CdSb [Pbca], (010) surface, 4.1 Å film; LDA; ionization potential 4.61 eV
ordered Sb<sub>2</sub>Se<sub>1.5</sub>Te<sub>1.5</sub>, S dopant on a Te site (S<sub>Te</sub>) (site 3 of 3) in a sheet, 1 in every 6 substituted; LDA; ionization potential 5.22 eV
CdI2-type MgI2 [P-3m1], sheet, 3 layers; PBE+D3; ionization potential 6.38 eV
disilicon dinitride oxide(010) [Cmc2<sub>1</sub>, #36], 11.1 Å thick; GGA-PBEsol; ionization potential 6.63 eV
yttrium orthoaluminate(11-20) [R-3c, #167], 10.6 Å thick; HSE06@PBE; ionization potential 7.74 eV
Hf<sub>2</sub>ZrTiS<sub>8</sub> [P2/m, #10], isolated sheet, 3 layers thick; r2SCAN+D3(BJ); ionization potential 6.55 eV
indium(III) nitride, thin film exposing the (11-20) face, approx. thickness 7 Å, Ga instead of the outermost In; SCAN; ionization potential 5.93 eV
3R-molybdenum diselenide, isolated sheet, 1L; PBE0@PBE; ionization potential 5.85 eV
Bi<sub>2</sub>Te<sub>2</sub>Se [R3m, #160], isolated sheet, 1L; r2SCAN+D3(BJ) (remark: doubtful); ionization potential 6.10 eV
hexagonal sodium bismuthide(0001) [P6<sub>3</sub>/mmc, #194], 4.8 Å thick; HSEsol; ionization potential 3.06 eV
Ga<sub>3</sub>NAs<sub>2</sub>(100) [Imm2, #44], 3.7 Å thick; GGA-PBEsol; ionization potential 5.50 eV
HfVO<sub>4</sub>(100) [Cmmm, #65], 13.1 Å thick; GGA-PBE; ionization potential 6.29 eV